Computed values

At the transition-state theory on optB88-vdW//r2SCAN+rVV10 level, RuO4 adsorbed on a full inhibitor layer of CF3COOH (bound by CF3COOH + OH* → C2O2F3* + H2O; 3.4 per nm²) on amorphous SiO2 with 4.1 OH per nm² (1.45 nm² cell) (remark: not checked against measurements; one patch of a glass that a learned potential made; the slab has a lower form; with estimated vibrations) shows a Arrhenius activation energy of molecular desorption (250 °C) of 0.38 eV, a log10 of the rate constant of molecular desorption in s⁻¹ (150 °C) of 10.9, a log10 of the rate constant of molecular desorption in s⁻¹ (250 °C) of 11.7 and a log10 of the rate constant of molecular desorption in s⁻¹ (350 °C) of 12.3.